DFT results

According to r2SCAN+rVV10, a free-standing (100) slab of antipolar orthorhombic (Pbca) HfO₂ with 5 cation layers (indexed on a 10.0 × 5.2 × 5.0 Å cell, bare) (remark: not checked against measurements) has an average bond length of 2-fold coordinated O at the surface with the higher vacuum level of 1.98 Å, an average Bader charge of 2-fold cation-coordinated oxygen at the higher-vacuum-level surface of -1.23 e, an average bond length of 4-fold coordinated O at the surface with the higher vacuum level of 2.21 Å and an average Bader charge of 4-fold cation-coordinated oxygen at the higher-vacuum-level surface of -1.36 e. At the r2SCAN+rVV10 level, a free-standing (010) slab of antipolar orthorhombic (Pbca) Hf₀.₅Zr₀.₅O₂ with 6 cation layers (indexed on a 10.0 × 5.2 × 5.1 Å cell, Hf and Zr in alternate planes, in-plane lattice relaxed, with areas as cut, bare) (remark: not checked against measurements) shows an average bond length of 2-fold coordinated O at the surface with the lower vacuum level of 1.99 Å, a ⟨q_Bader⟩ of O bound to 2 cations at the lower-E_vac surface of -1.23 e, an average bond length of 3-fold coordinated O at the surface with the lower vacuum level of 2.15 Å, a ⟨q_Bader⟩ of O bound to 3 cations at the lower-E_vac surface of -1.34 e, an average bond length of 4-fold coordinated O at the surface with the lower vacuum level of 2.21 Å and a ⟨q_Bader⟩ of O bound to 4 cations at the lower-E_vac surface of -1.35 e.